Simulation summary

HSE06 gives Cu2PtBr6 (R-3) a calculated energy gap of 1.6 eV. HSE06 predicts that hexagonal PrPdP (No. 194) (remark: 4f levels left out) has a calculated energy gap of 0.0 eV. HSE06 gives tetragonal CrH2 (No. 139) a calculated energy gap of 0.0 eV. HSE06 gives monoclinic C6H12N2O8S3Zn (No. 4) a calculated energy gap of 4.1 eV.